rutile SnO2 [P42/mnm], vacancy of O next to a vacancy of Sn, charge -1, spin 1/2, about C1 symmetry, nucleus: Sn with 6 O at 2.06 to 2.09 Å, 3.58 Å from the atom with the most spin by DFT-HSE06 (remark: the isotropic part lacks core polarization) → isotropic ¹¹⁹Sn hyperfine coupling constant A_iso 22.5 MHz, anisotropic ¹¹⁹Sn hyperfine coupling constant b (A∥ = a + 2b) -0.83 MHz